one-shot HSE06 on r2SCAN+rVV10 orbitals and geometries predicts that a freestanding (001)-oriented rutile TiO2 (P42/mnm) film 10 cation layers thick (2×2 cell, with 2 × (O replaced by 2 F) on each face per 84 Å² cell) (remark: not checked against measurements; these methods wrongly put other TiO2 phases below rutile) has an energy relative to the bulk rutile (P42/mnm) phase and free HF and H2O at 0 K of 124.5 meV per cation.